First-principles data

Calculations on Zr₂SeTe₃ (#156) (uniaxial strain ε = -1.2% along [11̄00]) with LDA yield a DOS within ~0.4 eV of EF of 0.443 states/eV per atom.
Calculations on HfZrN₂ (#187) (ordered P6̄m2 structure with 17% unlike-atom pairs) with PBE (remark: doubtful: the k-mesh, or the interpolation on it, may be too coarse) yield a DOS within ~0.4 eV of EF of 0.262 states/eV per atom.
With MS2, we obtain for Sn₆C₅ (#12) a DOS within ~0.4 eV of EF of 0.275 states/eV per atom.
With r2SCAN, we obtain for W₂TeReO₁₂ (#47) a DOS within ~0.4 eV of EF of 0.157 states/eV per atom.
With PBEsol, we obtain for Nb7NiSi8 (Pm) a DOS within ~0.4 eV of EF of 0.475 states/eV per atom.
Calculations on ZrW5N6 (C2/m) with PBEsol yield a DOS within ~0.4 eV of EF of 0.428 states/eV per atom.
With LDA, we obtain for TaW₃Si₈ (#47) (under biaxial strain of +3% in the (001) plane) a DOS within ~0.4 eV of EF of 0.229 states/eV per atom.
Calculations on W₄Mo₃N₇ (#187) (ordered P6̄m2 structure with 14% unlike-atom pairs) with r2SCAN yield a DOS within ~0.4 eV of EF of 0.519 states/eV per atom and an energy difference ΔE with respect to the P6̄m2 arrangement having 21% dissimilar-atom pairs of 4.798 meV per atom.
With SCAN, we obtain for HfTi4Se10 (P-3m1) (+2.4% biaxial strain in the (0001) plane, other dimensions held) a DOS within ~0.4 eV of EF of 0.211 states/eV per atom.
Calculations on Ru4Pt2NiAl7 (P4mm) with WC yield a DOS within ~0.4 eV of EF of 0.447 states/eV per atom.
Calculations on TiW2NbS8 (P3m1) (-1% biaxial strain in the (0001) plane) with PBE+D3(BJ) yield a DOS within ~0.4 eV of EF of 0.294 states/eV per atom, a ΔE vs. the undeformed cell of 3.233 meV per atom and an average in-plane normal stress (+ tensile, − compressive) of -2.713 GPa.
With WC, we obtain for InAgO (#67) (P = 9 GPa) a DOS within ~0.4 eV of EF of 0.156 states/eV per atom.
Calculations on VSn₃S₇Se (#156) (under biaxial strain of -2% in the (0001) plane) with rev-vdW-DF2 yield a DOS within ~0.4 eV of EF of 0.273 states/eV per atom, a degree of spin polarisation around EF of 68.10 %, a highest spin magnetic moment among all atomic sites of 1.162 Bohr magnetons, a ΔE vs. the undeformed cell of 7.465 meV per atom and an average in-plane normal stress (+ tensile, − compressive) of -2.889 GPa.
With r2SCAN, we obtain for Hf8C5 (R-3m) (on the lattice of Ti8C5) (remark: doubtful: the average over energy may be far from the value at the Fermi level itself, and can even change the other way) a DOS within ~0.4 eV of EF of 0.323 states/eV per atom.
With PBEsol, we obtain for perovskite SrVO₃ (FM state) a DOS within ~0.4 eV of EF of 0.329 states/eV per atom and a degree of spin polarisation around EF of 13.85 %.
Calculations on Hf₂SSeTe₂ (#8) (under biaxial strain of -3% in the (100) plane) with LDA yield a DOS within ~0.4 eV of EF of 0.276 states/eV per atom.
With WC, we obtain for TaNb₂N₃ (#11) (uniaxial strain ε = +2% along [001]) a DOS within ~0.4 eV of EF of 0.420 states/eV per atom.
Calculations on Ni2HgSe3 (P-3m1) (on the lattice of Pt2HgSe3) with optB86b-vdW yield a DOS within ~0.4 eV of EF of 0.369 states/eV per atom.
Calculations on In₃Al₃P₃Sb₂As (#38) with PBE+D4 yield a DOS within ~0.4 eV of EF of 0.037 states/eV per atom.
Calculations on TaNbP₂ (#174) with RPBE yield a DOS within ~0.4 eV of EF of 0.408 states/eV per atom.
Calculations on VW₂NbS₈ (#25) (+2% axial strain along [100] at fixed cross-section) with PBE yield a DOS within ~0.4 eV of EF of 0.285 states/eV per atom and a degree of spin polarisation around EF of -18.17 %.
With PBEsol, we obtain for WMoN₂ (#58) (remark: doubtful: the cells may differ in a second way, such as a distortion that only some of them made, so their differences needn't come from the stated change) a DOS within ~0.4 eV of EF of 0.430 states/eV per atom.
With PBE, we obtain for PtMnO2 (P4/mmm) (on the lattice of PdMnO2) a DOS within ~0.4 eV of EF of 0.370 states/eV per atom and a highest spin magnetic moment among all atomic sites of 4.391 Bohr magnetons.
With PBEsol, we obtain for RuNbN₂ (#10) (at the lattice parameters of TaNbN₂) a DOS within ~0.4 eV of EF of 0.581 states/eV per atom.
With PBEsol, we obtain for La₅Sn₃ (#193) (under biaxial strain of +1% in the (101̄0) plane) a DOS within ~0.4 eV of EF of 1.132 states/eV per atom, a ΔE vs. the undeformed cell of 1.392 meV per atom and an average in-plane normal stress (+ tensile, − compressive) of 0.777 GPa.
Calculations on HfMoSi (Pnma) with PBEsol yield a DOS within ~0.4 eV of EF of 0.433 states/eV per atom.
With rSCAN, we obtain for PbSi₂C₂Sn (#156) (uniaxial strain ε = -2.4% along [0001]) a DOS within ~0.4 eV of EF of 0.234 states/eV per atom.
With LDA, we obtain for CoNi₇Si₃Ge (#6) a DOS within ~0.4 eV of EF of 0.435 states/eV per atom.
Calculations on MoRuSiGe (#25) with WC yield a DOS within ~0.4 eV of EF of 0.687 states/eV per atom.
With r2SCAN, we obtain for ZrTa₃Si₈ (#8) a DOS within ~0.4 eV of EF of 0.391 states/eV per atom.
With rev-vdW-DF2, we obtain for Li₇Sn₂ (#65) a DOS within ~0.4 eV of EF of 0.179 states/eV per atom.
With SCAN, we obtain for C14 Laves phase ZrCr₂ a DOS within ~0.4 eV of EF of 0.897 states/eV per atom.